According to r²SCAN, calcium nickel silicide (CaNi6Si4) (P-6m2) has an optical absorption per unit volume of a small spherical particle in water between 400 and 700 nm of 19 μm²/μm³ and an optical absorption per unit volume of a small spherical particle in water between 700 and 1350 nm of 6.9 μm²/μm³.

At the r²SCAN level, 4H-silver (P6_3/mmc) shows an optical absorption per unit volume of a small spherical particle in water between 400 and 700 nm of 59 μm²/μm³ and an optical absorption per unit volume of a small spherical particle in water between 700 and 1350 nm of 0.69 μm²/μm³.

At the r²SCAN level, niobium indium carbide (Nb4InC3) (P6_3/mmc) shows an optical absorption per unit volume of a small spherical particle in water between 400 and 700 nm of 10 μm²/μm³ and an optical absorption per unit volume of a small spherical particle in water between 700 and 1350 nm of 2.7 μm²/μm³.

At the r²SCAN level, intermetallic MgHf3Rh4 (R-3m) shows an optical absorption per unit volume of a small spherical particle in water between 400 and 700 nm of 15 μm²/μm³ and an optical absorption per unit volume of a small spherical particle in water between 700 and 1350 nm of 9.6 μm²/μm³.

According to r²SCAN, Sc3Cu3GeSi2 (P-62m) has an optical absorption per unit volume of a small spherical particle in water between 400 and 700 nm of 13 μm²/μm³ and an optical absorption per unit volume of a small spherical particle in water between 700 and 1350 nm of 4.3 μm²/μm³.

At the r²SCAN level, molybdenum nickel silicide (Mo12NiSi3) (Pmmm) shows an optical absorption per unit volume of a small spherical particle in water between 400 and 700 nm of 8.7 μm²/μm³ and an optical absorption per unit volume of a small spherical particle in water between 700 and 1350 nm of 3.3 μm²/μm³.

At the r²SCAN level, intermetallic ScMg2Ru (P4mm) shows an optical absorption per unit volume of a small spherical particle in water between 400 and 700 nm of 16 μm²/μm³ and an optical absorption per unit volume of a small spherical particle in water between 700 and 1350 nm of 7.1 μm²/μm³.

At the r²SCAN level, barium magnesium platinum germanide (Ba2MgPt4Ge3) (P-4m2) shows an optical absorption per unit volume of a small spherical particle in water between 400 and 700 nm of 24 μm²/μm³ and an optical absorption per unit volume of a small spherical particle in water between 700 and 1350 nm of 7.9 μm²/μm³.

At the r²SCAN level, barium rhodium boride (BaRh12B6) (R-3m) shows an optical absorption per unit volume of a small spherical particle in water between 400 and 700 nm of 14 μm²/μm³ and an optical absorption per unit volume of a small spherical particle in water between 700 and 1350 nm of 4.8 μm²/μm³.

According to r²SCAN, strontium indium silicide (Sr2In7Si) (P-4m2) has an optical absorption per unit volume of a small spherical particle in water between 400 and 700 nm of 11 μm²/μm³ and an optical absorption per unit volume of a small spherical particle in water between 700 and 1350 nm of 4.3 μm²/μm³.

According to r2SCAN+rVV10, titanium tantalum fluoride (TiTaF) (Cm) has an optical absorption per unit volume of a small spherical particle in water between 400 and 700 nm of 16 μm²/μm³ and an optical absorption per unit volume of a small spherical particle in water between 700 and 1350 nm of 6.9 μm²/μm³.

According to r²SCAN, strontium rhodium iridium germanide (Sr2Rh3IrGe4) (P-4m2) has an optical absorption per unit volume of a small spherical particle in water between 400 and 700 nm of 16 μm²/μm³ and an optical absorption per unit volume of a small spherical particle in water between 700 and 1350 nm of 6.9 μm²/μm³.

At the r²SCAN level, intermetallic IrAu4Zn5 (P4/mmm) shows an optical absorption per unit volume of a small spherical particle in water between 400 and 700 nm of 20 μm²/μm³ and an optical absorption per unit volume of a small spherical particle in water between 700 and 1350 nm of 2.4 μm²/μm³.

At the r²SCAN level, intermetallic AuSn (P2_1/m) shows an optical absorption per unit volume of a small spherical particle in water between 400 and 700 nm of 10 μm²/μm³ and an optical absorption per unit volume of a small spherical particle in water between 700 and 1350 nm of 1.9 μm²/μm³.

At the r²SCAN level, ordered LaNiGe0.5Si0.5 (P-6m2) shows an optical absorption per unit volume of a small spherical particle in water between 400 and 700 nm of 24 μm²/μm³ and an optical absorption per unit volume of a small spherical particle in water between 700 and 1350 nm of 6.1 μm²/μm³.

At the r²SCAN level, lithium protactinium cobalt hydride (Li2PaCoH8) (P2/m) shows an optical absorption per unit volume of a small spherical particle in water between 400 and 700 nm of 5.6 μm²/μm³ and an optical absorption per unit volume of a small spherical particle in water between 700 and 1350 nm of 14 μm²/μm³.

At the r2SCAN+rVV10 level, ordered BaAuAs0.5P0.5 (P-6m2) shows an optical absorption per unit volume of a small spherical particle in water between 400 and 700 nm of 13 μm²/μm³ and an optical absorption per unit volume of a small spherical particle in water between 700 and 1350 nm of 3.0 μm²/μm³.

At the r2SCAN+rVV10 level, Ca4SnBi2 (C2/m) shows an optical absorption per unit volume of a small spherical particle in water between 400 and 700 nm of 16 μm²/μm³ and an optical absorption per unit volume of a small spherical particle in water between 700 and 1350 nm of 2.5 μm²/μm³.

According to r²SCAN, intermetallic Sr5MgGa4 (P4/mmm) has an optical absorption per unit volume of a small spherical particle in water between 400 and 700 nm of 32 μm²/μm³ and an optical absorption per unit volume of a small spherical particle in water between 700 and 1350 nm of 5.9 μm²/μm³.

At the r²SCAN level, intermetallic LaMgTl (P-62m) shows an optical absorption per unit volume of a small spherical particle in water between 400 and 700 nm of 17 μm²/μm³ and an optical absorption per unit volume of a small spherical particle in water between 700 and 1350 nm of 3.3 μm²/μm³.

According to r²SCAN, intermetallic ScPdPtGa (F-43m) has an optical absorption per unit volume of a small spherical particle in water between 400 and 700 nm of 25 μm²/μm³ and an optical absorption per unit volume of a small spherical particle in water between 700 and 1350 nm of 5.7 μm²/μm³.

At the r²SCAN level, intermetallic NbPd12Cu3 (P4/mmm) shows an optical absorption per unit volume of a small spherical particle in water between 400 and 700 nm of 14 μm²/μm³ and an optical absorption per unit volume of a small spherical particle in water between 700 and 1350 nm of 3.3 μm²/μm³.

According to r²SCAN, Rh2SiSb (Pmn2_1) has an optical absorption per unit volume of a small spherical particle in water between 400 and 700 nm of 11 μm²/μm³ and an optical absorption per unit volume of a small spherical particle in water between 700 and 1350 nm of 3.6 μm²/μm³.

According to r2SCAN+rVV10, Y6Ge2SbSe3 (C2/m) has an optical absorption per unit volume of a small spherical particle in water between 400 and 700 nm of 14 μm²/μm³ and an optical absorption per unit volume of a small spherical particle in water between 700 and 1350 nm of 5.2 μm²/μm³.

At the r²SCAN level, intermetallic La2Ni7Al12 (P-6) shows an optical absorption per unit volume of a small spherical particle in water between 400 and 700 nm of 13 μm²/μm³ and an optical absorption per unit volume of a small spherical particle in water between 700 and 1350 nm of 5.6 μm²/μm³.

At the r²SCAN level, intermetallic IrZn2Al (I4/mmm) shows an optical absorption per unit volume of a small spherical particle in water between 400 and 700 nm of 12 μm²/μm³ and an optical absorption per unit volume of a small spherical particle in water between 700 and 1350 nm of 8.8 μm²/μm³.

At the r²SCAN level, MgIr2Al (Fm-3m) shows an optical absorption per unit volume of a small spherical particle in water between 400 and 700 nm of 19 μm²/μm³ and an optical absorption per unit volume of a small spherical particle in water between 700 and 1350 nm of 9.9 μm²/μm³.

At the r²SCAN level, copper hafnium selenide (Cu3HfSe4) (P-43m) shows an optical absorption per unit volume of a small spherical particle in water between 400 and 700 nm of 1.5 μm²/μm³ and an optical absorption per unit volume of a small spherical particle in water between 700 and 1350 nm of 9.2 μm²/μm³.

At the r²SCAN level, strontium ruthenium rhodium phosphide (SrRuRhP2) (I-4m2) shows an optical absorption per unit volume of a small spherical particle in water between 400 and 700 nm of 17 μm²/μm³ and an optical absorption per unit volume of a small spherical particle in water between 700 and 1350 nm of 6.3 μm²/μm³.

According to r²SCAN, intermetallic Y4Mg3Pt2 (P2/m) has an optical absorption per unit volume of a small spherical particle in water between 400 and 700 nm of 23 μm²/μm³ and an optical absorption per unit volume of a small spherical particle in water between 700 and 1350 nm of 7.2 μm²/μm³.

At the r²SCAN level, intermetallic Sr3AgAl3 (C2/m) shows an optical absorption per unit volume of a small spherical particle in water between 400 and 700 nm of 27 μm²/μm³ and an optical absorption per unit volume of a small spherical particle in water between 700 and 1350 nm of 7.5 μm²/μm³.

At the r²SCAN level, intermetallic LaPd2Al5 (Immm) shows an optical absorption per unit volume of a small spherical particle in water between 400 and 700 nm of 14 μm²/μm³ and an optical absorption per unit volume of a small spherical particle in water between 700 and 1350 nm of 6.0 μm²/μm³.